Computed values

Crystal	Space group	Case	Method	Remark	a_iso(¹¹⁹Sn) [MHz]	A_dip(¹¹⁹Sn) (A∥ = A_iso + 2A_dip) [MHz]
tetragonal rutile SnO2	-	In-Al pair (In_Sn–Al_Sn), charge -1, spin 1/2, about Cs symmetry, nucleus: Sn with 6 O at 2.05 to 2.07 Å, 4.83 Å from the atom with the most spin	HSE06	the isotropic part lacks core polarization	11.7	0.41
wurtzite GaN	P63mc	Sn-Li pair (Sn_Ga–Li_Ga), charge 0, spin 1/2, about C1 symmetry, nucleus: Sn with 4 N at 2.00 to 2.08 Å, part of the defect, 4.67 Å from the atom with the most spin	DD-PBE0 on HSE06 geometries	the isotropic part lacks core polarization	10.6	-0.89
monoclinic HfO2	P21/c	Sn on Hf's site next to Y on Hf's site, charge +1, spin 1, about C1 symmetry, nucleus: Sn with 6 O at 2.00 to 2.13 Å, part of the defect, 4.52 Å from the atom with the most spin	HSE06	the isotropic part lacks core polarization	51.3	3.02
diamond cubic Si	Fd-3m	Te-Sn pair (Te_Si–Sn_Si), charge +1, spin 1/2, about C3v symmetry, nucleus: Sn with 3 Si at 2.51 to 2.52 Å and 1 Te at 2.83 Å, part of the defect, 4.35 Å from the atom with the most spin	DD-PBE0 on HSE06 geometries	probably depends on the cell's size; the isotropic part lacks core polarization	-8.98	-31.9
diamond (C)	-	Sn-Mg pair (Sn_C–Mg_C), charge +1, spin 1/2, about Cs symmetry, nucleus: Sn with 6 C at 1.97 to 2.31 Å and 1 Mg at 2.26 Å, part of the defect, 1.99 Å from the atom with the most spin	r2SCAN on HSE06 geometries	the isotropic part lacks core polarization	721	-45.3